At the DD-PBE0 on HSE06 geometries level, the point defect Tcᵢ in Si (charge 0, spin 1/2, about D2d symmetry, nucleus: Si with 4 Si at 2.36 Å, 5.93 Å from the atom with the most spin, mean of 8 alike) (remark: sensitive to the k-mesh; the isotropic part lacks core polarization) shows an isotropic HFCC of ²⁹Si of -8.82 MHz and an axial component b of the ²⁹Si hyperfine tensor (A∥ = a + 2b) of -0.57 MHz.
According to DD-PBE0 on HSE06 geometries, the C_O–Si_Hf pair in monoclinic HfO₂ (P2₁/c) (charge +3, spin 1/2, on the O site with 3 Hf at a mean 2.08 Å, about C1 symmetry, nucleus: Si with 4 O at 1.71 to 1.83 Å and 1 C at 1.84 Å, part of the defect, 1.84 Å from the atom with the most spin) (remark: the isotropic part lacks core polarization) has an isotropic HFCC of ²⁹Si of -58.8 MHz and an axial component b of the ²⁹Si hyperfine tensor (A∥ = a + 2b) of -5.85 MHz.
According to DD-PBE0 on HSE06 geometries, the Si_N–Oᵢ pair in β-N₄Si₃ (charge 0, spin 1/2, on the N site with 3 Si at a mean 1.74 Å, about C1 symmetry, nucleus: Si with 4 N at 1.71 to 1.74 Å, 3.44 Å from the atom with the most spin) (remark: this charge is never the stable one; the isotropic part lacks core polarization) has an isotropic HFCC of ²⁹Si of -5.56 MHz and an axial component b of the ²⁹Si hyperfine tensor (A∥ = a + 2b) of -0.40 MHz.
At the DD-PBE0 on HSE06 geometries level, the point defect N_O in α-quartz O₂Si (P3₂21) (charge 0, spin 1/2, about C1 symmetry, nucleus: Si with 3 O at 1.61 to 1.62 Å and 1 N at 1.70 Å, 1.7 Å from the atom with the most spin, mean of 2 alike) (remark: the isotropic part lacks core polarization) shows an isotropic HFCC of ²⁹Si of 41.6 MHz and an axial component b of the ²⁹Si hyperfine tensor (A∥ = a + 2b) of -0.86 MHz.
According to r²SCAN on HSE06 geometries, the point defect V_Si in N₂OSi₂ (Cmc2₁) (charge -1, spin 1/2, about C1 symmetry, nucleus: Si with 1 O at 1.63 Å and 3 N at 1.72 to 1.73 Å, 3.7 Å from the atom with the most spin) (remark: this charge is never the stable one; the isotropic part lacks core polarization) has an isotropic HFCC of ²⁹Si of 2.03 MHz and an axial component b of the ²⁹Si hyperfine tensor (A∥ = a + 2b) of 0.24 MHz.
According to r²SCAN on HSE06 geometries, the point defect V_Ge in zinc blende Si₀.₅Ge₀.₅ (F-43m) (an ordered alloy, charge -3, spin 1/2, about C2v symmetry, nucleus: Si with 3 Ge at 2.47 to 2.56 Å and 1 Si at 2.73 Å, with the most spin, mean of 2 alike) (remark: a lower, rearranged state exists; the state is in doubt; the isotropic part lacks core polarization) has an isotropic HFCC of ²⁹Si of -508 MHz and an axial component b of the ²⁹Si hyperfine tensor (A∥ = a + 2b) of -12.0 MHz.
According to DD-PBE0 on HSE06 geometries, the point defect V_C in 3C-CSi (3C polytype, charge +1, spin 1/2, about Cs symmetry, nucleus: Si with 3 C at 1.86 to 1.90 Å, with the most spin) (remark: the isotropic part lacks core polarization) has an isotropic HFCC of ²⁹Si of -125 MHz and an axial component b of the ²⁹Si hyperfine tensor (A∥ = a + 2b) of -17.9 MHz.
According to DD-PBE0 on HSE06 geometries, the V_O–Hᵢ pair in hafnon (HfO₄Si) (charge 0, spin 1/2, about Cs symmetry, nucleus: Si with 4 O at 1.62 to 1.63 Å, 3.6 Å from the atom with the most spin) (remark: this charge is never the stable one; the isotropic part lacks core polarization) has an isotropic HFCC of ²⁹Si of -48.2 MHz and an axial component b of the ²⁹Si hyperfine tensor (A∥ = a + 2b) of -1.05 MHz.